Calculations on Mn2CoAl (F-43m, cubic) (uniaxial strain ε = +0.5% along [001]) with DFT-PBEsol (remark: doubtful) yield a maximum local spin moment of 2.407 μB, an E_strain of 0.167 meV/atom and a uniaxial stress (+ tensile, − compressive) of 0.951 GPa.

Calculations on RbErTe2 (R-3m, rhombohedral) (fixed KErTe2 cell) with PBEsol+SOC yield a maximum local spin moment of 2.476 μB and a largest absolute orbital contribution to an atom's magnetic moment of 3.892 μB.